[DFT (r2SCAN)] amorphous InGaZnO4 (cooled at 270 K/ps), Ga atom (bonded to 4 O; 3.52 Å from the defect) at an O vacancy holding one H (charge +1; as H on metal; the missing O was bonded to 1 In and 2 Ga; nearest metals Ga at 1.8 Å, Ga at 2.0 Å, In at 2.5 Å, In at 3.2 Å and Zn at 3.2 Å) (remark: such values missed their lab check; a learned potential made the glass; includes a lasting rearrangement of the glass; the sign means little, as η is near 1): ⁷¹Ga C_Q = -6.1 MHz, ηQ = 1
[DFT (r2SCAN)] amorphous In-Ga-Zn-O (In:Ga:Zn = 1:1:2), Ga atom (bonded to 4 O at 1.82 to 1.84 Å), defect-free, quenched sample 4 (remark: such values missed their lab check; a learned potential made the glass; the sign means little, as η is near 1): ⁷¹Ga C_Q = 6.7 MHz, ηQ = 0.91
[DFT (r2SCAN)] amorphous In-Ga-Zn-O (In:Ga:Zn = 1:2:1), Ga atom (bonded to 4 O at 1.83 to 1.88 Å) (the higher in coupling of 2 such), defect-free, quenched sample 4 (remark: such values missed their lab check; a learned potential made the glass): ⁷¹Ga C_Q = 14.6 MHz, ηQ = 0.18
[LAK on r²SCAN geometries] amorphous In-Ga oxide (In:Ga = 1:5), Ga atom (bonded to 5 O; 3.01 Å from the defect) at an O vacancy holding one H (charge -1; as H on metal; the missing O was bonded to 1 In and 3 Ga; nearest metals Ga at 1.5 Å, Ga at 2.1 Å, Ga at 2.1 Å, In at 2.3 Å and In at 3.5 Å) (remark: such values missed their lab check; a learned potential made the glass; metals trap two of the electrons, and in HSE06 such forms are almost never as stable as charge +1): ⁷¹Ga C_Q = 11.6 MHz
[LAK on r²SCAN geometries] amorphous In-Ga-Zn-O (In:Ga:Zn = 1:4:1), Ga atom (neighbours O at 1.83, 1.85 and 1.86 Å; H at 1.70 Å; nearest metal Ga at 2.99 Å; 1.7 Å from the defect) at an O vacancy holding one H (charge +1; as H on metal; the missing O was bonded to 1 In and 2 Ga; nearest metals Ga at 1.7 Å, Ga at 1.9 Å, In at 2.2 Å, Ga at 3.4 Å and In at 3.4 Å) (remark: such values missed their lab check; a learned potential made the glass): ⁷¹Ga C_Q = -25.8 MHz, ηQ = 0.69
[HSE06 on r²SCAN geometries] amorphous In-Ga-Zn oxide (In:Ga:Zn = 5:1:6), Ga atom (bonded to 4 O; 3.24 Å from the defect) at an O vacancy (charge +2; the missing O was bonded to 2 In and 2 Zn; nearest metals Zn at 2.3 Å, In at 2.4 Å, Zn at 2.5 Å, In at 2.6 Å and Zn at 3.0 Å) (remark: such values missed their lab check; a learned potential made the glass): ⁷¹Ga C_Q = 22.1 MHz
[LAK on r²SCAN geometries] amorphous Ga-Zn mixed oxide with a molar Ga-to-Zn ratio of 5:1, Ga atom (bonded to 5 O; 3.46 Å from the defect) at interstitial H (charge -1; as a hydroxyl; nearest metals Ga at 2.3 Å, Zn at 2.8 Å, Ga at 3.0 Å, Ga at 3.1 Å and Ga at 3.1 Å) (remark: such values missed their lab check; a learned potential made the glass; metals trap two of the electrons, and in HSE06 such forms are almost never as stable as charge +1): ⁷¹Ga C_Q = 13.2 MHz
[HSE06 on r²SCAN geometries] amorphous Ga-Zn mixed oxide with a molar Ga-to-Zn ratio of 1:5, Ga atom (bonded to 4 O; 3.18 Å from the defect) at an O vacancy holding two H (charge +2; as one H on metal and a hydroxyl; the missing O was bonded to 4 Zn; nearest metals Zn at 2.1 Å, Zn at 2.2 Å, Zn at 2.3 Å, Zn at 2.8 Å and Zn at 3.7 Å) (remark: such values missed their lab check; a learned potential made the glass): ⁷¹Ga C_Q = 9.3 MHz
[HSE06 on r²SCAN geometries] amorphous In-Ga-Zn-O (In:Ga:Zn = 1:1:4), Ga atom (bonded to 4 O; 2.74 Å from the defect) at an O vacancy holding one H (charge -1; as H on metal; the missing O was bonded to 1 Ga and 2 Zn; nearest metals Zn at 1.6 Å, Zn at 1.7 Å, Zn at 2.1 Å, Zn at 2.2 Å and Zn at 3.3 Å) (remark: such values missed their lab check; a learned potential made the glass; it may ionize in a larger cell; metals trap two of the electrons, and in HSE06 such forms are almost never as stable as charge +1; includes a lasting rearrangement of the glass): ⁷¹Ga C_Q = 9.1 MHz
[HSE06 on r²SCAN geometries] amorphous Ga2O3, Ga atom (bonded to 4 O; 3.77 Å from the defect) at an O vacancy holding one H (charge -1; as H on metal; the missing O was bonded to 3 Ga; nearest metals Ga at 1.1 Å, Ga at 1.6 Å, Ga at 2.5 Å, Ga at 3.1 Å and Ga at 3.4 Å) (remark: such values missed their lab check; a learned potential made the glass; metals trap two of the electrons, and in HSE06 such forms are almost never as stable as charge +1): ⁷¹Ga C_Q = -17.5 MHz
[HSE06 on r²SCAN geometries] amorphous Ga-Zn mixed oxide with a molar Ga-to-Zn ratio of 1:1, Ga atom (bonded to 5 O; 2.40 Å from the defect) at interstitial H (charge -1; as a hydroxyl; nearest metals Ga at 2.4 Å, Ga at 2.5 Å, Zn at 2.5 Å, Ga at 2.7 Å and Ga at 2.9 Å) (remark: such values missed their lab check; a learned potential made the glass; metals trap two of the electrons, and in HSE06 such forms are almost never as stable as charge +1; includes a lasting rearrangement of the glass): ⁷¹Ga C_Q = -11.0 MHz
[HSE06 on r²SCAN geometries] amorphous In-Ga-Zn-O (In:Ga:Zn = 2:2:1), Ga atom (bonded to 4 O; 2.40 Å from the defect) at interstitial H (charge +1; as a hydroxyl; nearest metals Ga at 2.4 Å, In at 2.5 Å, Ga at 2.7 Å, Ga at 2.8 Å and In at 3.2 Å) (remark: such values missed their lab check; a learned potential made the glass): ⁷¹Ga C_Q = -21.7 MHz
[DFT (r2SCAN)] amorphous In-Ga mixed oxide with a molar In-to-Ga ratio of 1:2, Ga atom (bonded to 4 O and 1 H; to 5 O without the defect; 1.80 Å from the defect) at an O vacancy holding one H (charge -1; as H on metal; the missing O was bonded to 4 Ga; nearest metals Ga at 1.7 Å, Ga at 2.0 Å, Ga at 2.2 Å, Ga at 2.2 Å and Ga at 3.3 Å) (remark: such values missed their lab check; a learned potential made the glass; it may ionize in a larger cell; metals trap two of the electrons, and in HSE06 such forms are almost never as stable as charge +1): ⁷¹Ga C_Q = 14.9 MHz, ηQ = 0.71
[LAK on r²SCAN geometries] amorphous In-Ga-Zn-O (In:Ga:Zn = 2:1:2), Ga atom (with a share of the trapped electrons; neighbours O at 1.91, 1.99 and 2.05 Å; nearest metal In at 3.09 Å; 1.56 Å from the defect) at an O vacancy holding one H (charge -1; as H on metal; the missing O was bonded to 3 In and 1 Ga; nearest metals Ga at 1.6 Å, In at 2.2 Å, In at 2.4 Å, In at 2.5 Å and Ga at 3.4 Å) (remark: such values missed their lab check; a learned potential made the glass; the structure isn't a minimum in HSE06; it may ionize in a larger cell; metals trap two of the electrons, and in HSE06 such forms are almost never as stable as charge +1): ⁷¹Ga C_Q = -26.4 MHz, ηQ = 0.39
[LAK on r²SCAN geometries] amorphous In-Ga-Zn oxide (In:Ga:Zn = 3:2:1), Ga atom (bonded to 4 O; 3.86 Å from the defect) at an O vacancy holding one H (charge +1; as H on metal; the missing O was bonded to 2 In and 2 Ga; nearest metals In at 2.0 Å, Ga at 2.3 Å, In at 2.3 Å, Ga at 2.4 Å and In at 2.9 Å) (remark: such values missed their lab check; a learned potential made the glass; the sign means little, as η is near 1): ⁷¹Ga C_Q = -14.9 MHz
[LAK on r²SCAN geometries] amorphous In-Ga-Zn-O (In:Ga:Zn = 4:2:3), Ga atom (bonded to 4 O; 3.98 Å from the defect) at interstitial H (charge +1; as a hydroxyl; nearest metals Zn at 2.5 Å, Zn at 2.5 Å, In at 2.5 Å, Ga at 2.8 Å and Ga at 2.8 Å) (remark: such values missed their lab check; a learned potential made the glass): ⁷¹Ga C_Q = 16.3 MHz